DFT results

[G0W0 from HSE06 with spin-orbit coupling] strontium calcium lead oxide (Sr2CaPbO) in #123, start: HSE06: G₀W₀ margin of the topological class = 0.33 eV, signed inversion gap at the G0W0 level (negative when bands are inverted) = -0.33 eV, lasting inversion energy E_inv at the G_0W_0 level = -0.33 eV
[G0W0 from HSE06 with spin-orbit coupling] calcium tin oxide (Ca9Sn3O) in #164, start: HSE06: G₀W₀ margin of the topological class = 0.65 eV, signed inversion gap at the G0W0 level (negative when bands are inverted) = 0.65 eV
[G0W0 from HSE06 with spin-orbit coupling] tantalum arsenide (Ta2As3) in #12, start: HSE06: G₀W₀ margin of the topological class = 0.09 eV
[G0W0 from HSE06 with spin-orbit coupling] Na2Sn3S4 in R-3m, start: HSE06: G₀W₀ margin of the topological class = 0.00 eV, signed inversion gap at the G0W0 level (negative when bands are inverted) = -0.09 eV, lasting inversion energy E_inv at the G_0W_0 level = 0.00 eV
[G0W0 from HSE06 with spin-orbit coupling] CaPb3OSe3 in #123, start: HSE06: G₀W₀ margin of the topological class = 0.35 eV, signed inversion gap at the G0W0 level (negative when bands are inverted) = -0.36 eV, lasting inversion energy E_inv at the G_0W_0 level = -0.35 eV
[G0W0 from HSE06 with spin-orbit coupling] CdPo in Pnnm, start: HSE06: G₀W₀ margin of the topological class = 0.08 eV, signed inversion gap at the G0W0 level (negative when bands are inverted) = -0.08 eV
[G0W0 from HSE06 with spin-orbit coupling] lithium tantalum niobium nitride (LiTaNb2N4) in #51, start: HSE06: G₀W₀ margin of the topological class = 0.91 eV, signed inversion gap at the G0W0 level (negative when bands are inverted) = -0.94 eV, lasting inversion energy E_inv at the G_0W_0 level = -0.91 eV
[G0W0 from HSE06 with spin-orbit coupling] thallium bismuth mercury sulfide (TlBiHg4S4) in #216, start: HSE06: G₀W₀ margin of the topological class = 0.51 eV, signed inversion gap at the G0W0 level (negative when bands are inverted) = -0.88 eV, lasting inversion energy E_inv at the G_0W_0 level = -0.51 eV
[G0W0 from HSE06 with spin-orbit coupling] CdAu2GeTe4 in I-4, start: HSE06: G₀W₀ margin of the topological class = 0.03 eV, signed inversion gap at the G0W0 level (negative when bands are inverted) = -0.37 eV
[G0W0 from HSE06 with spin-orbit coupling] BiInTe2 in R-3m, start: HSE06: G₀W₀ margin of the topological class = 0.57 eV, signed inversion gap at the G0W0 level (negative when bands are inverted) = 0.57 eV, lasting inversion energy E_inv at the G_0W_0 level = 0.57 eV
[G0W0 from HSE06 with spin-orbit coupling] Pb4OS3 in #221, start: HSE06: G₀W₀ margin of the topological class = 0.93 eV, signed inversion gap at the G0W0 level (negative when bands are inverted) = -0.93 eV, lasting inversion energy E_inv at the G_0W_0 level = 0.00 eV
[G0W0 from HSE06 with spin-orbit coupling] SrAuSb in P63/mmc, start: HSE06: G₀W₀ margin of the topological class = 0.72 eV, signed inversion gap at the G0W0 level (negative when bands are inverted) = -0.72 eV, lasting inversion energy E_inv at the G_0W_0 level = -0.72 eV